## Y4CoCuPd [P2/m]
PBEsol results
calculated E_gap: 0.00 eV

## Fr3CsBrCl3 [Amm2]
r2SCAN+rVV10 results
electron band mass: 0.36 m0